Computed values

According to SCAN, La4ZnPdN4 (space group Cmmm, no. 65) has a near-Fermi-level density of states (DOS, window half-width ≈ 0.2 eV) of 0.383 states/eV per atom. According to v2-sregTM, SnTe (space group Pm-3m, no. 221) has a near-Fermi-level density of states (DOS, window half-width ≈ 0.2 eV) of 0.696 states/eV per atom and a Fermi velocity averaged over the Fermi surface of 7.196 10⁵ m/s. According to r2SCAN meta-GGA, Ru3Pt2Ag (space group Cm) (-0.5% biaxial strain in the (001) plane) has a longest Pt–X distance (X = first-shell neighbor) of 2.836 Å and a strain component in the direction normal to (001) of 0.377 %. At the WC level, MoMnGe (space group P-62m, no. 189) (remark: doubtful: it includes the strain energy of another functional's geometry) shows a formation energy of -0.08 eV atom⁻¹. At the OFR2 level, Pd5Cu4 (space group I4/mmm, no. 139) shows a near-Fermi-level density of states (DOS, window half-width ≈ 0.2 eV) of 0.788 states/eV per atom. At the PBEsol+U level, Zr2SiGeO8 (space group I-4m2, no. 119) shows a reciprocal of the direction-averaged inverse hole effective mass of 2.676 m0. According to HSE06 hybrid DFT, Ti2Cr2CN3 (space group Cmm2, no. 35) (uniaxial [001] strain of +1.5%) has a net magnetization of 0.00 Bohr magnetons per atom. According to SOGGA11, Mo2Ni3Au3 (space group Pmmn, no. 59) (remark: doubtful: it includes the strain energy of another functional's geometry) has a formation energy of 0.18 eV atom⁻¹. According to r2SCAN meta-GGA, LaScSi (space group I4/mmm, no. 139) has a near-Fermi-level density of states (DOS, window half-width ≈ 0.2 eV) of 1.163 states/eV per atom. At the r2SCAN meta-GGA level, CdHg2Zn2Se5 (space group R3m, no. 160) shows an arithmetic mean of the Voigt and Reuss shear moduli of 17.85 GPa, a Young's modulus E in the Hill approximation of 48.29 GPa, an elastic constant C11 of 76.33 GPa, an elastic constant C12 of 42.01 GPa and an elastic constant C13 of 38.83 GPa. According to HSE06 hybrid DFT, Na2TlNbO4 (space group I-42m) has an a of 5.875 Å, a c of 7.857 Å, a density ρ of 4.987 g/cm3 and a mean nearest-neighbour (NN) spacing of 2.093 Å. At the r2SCAN meta-GGA level, HfPt3Zn2 (space group P4/mmm, no. 123) (with the lattice vectors of VPt3Zn2) shows a near-Fermi-level density of states (DOS, window half-width ≈ 0.2 eV) of 0.361 states/eV per atom.